Computed values

optB88-vdW on rev-vdW-DF2 geometries gives an ordered monolayer of the thiol C2H6S (R-SH → RS* + H*, R = ethyl, H* on a surface anion) on (-111) face of bare monoclinic ZrO₂ (remark: this kind of calculation missed its lab check; at one density or more, protons moved, so the layer isn't quite the equation's product) a packing density with the lowest energy per molecule (out of 2.25 and 4.51) of 2.25 molecules/nm². optB88-vdW on rev-vdW-DF2 geometries gives an ordered monolayer of the sulfonic acid C12H26O3S (R-SO3H → RSO3* + ½ H2, R = dodecyl) on pristine (0001) facet of Ru (remark: this kind of calculation missed its lab check) a packing density with the lowest energy per molecule (out of 3.17, 3.97 and 4.54) of 4.54 molecules/nm². BEEF-vdW on rev-vdW-DF2 geometries gives an ordered monolayer of the thiol C2H6S (R-SH → RS* + ½ H2, R = ethyl) on pristine (110) facet of W (remark: this kind of calculation missed its lab check) a packing density with the lowest energy per molecule (out of 3.54, 4.04 and 4.72) of 3.54 molecules/nm². rev-vdW-DF2 predicts that an ordered monolayer of the thiol C4H10S (R-SH → RS* + H*, R = butyl, H* on a surface anion) on bare monoclinic WO3(001) (remark: this kind of calculation missed its lab check; at one density or more, protons moved, so the layer isn't quite the equation's product) has a packing density with the lowest energy per molecule (out of 1.84 and 3.69) of 3.69 molecules/nm².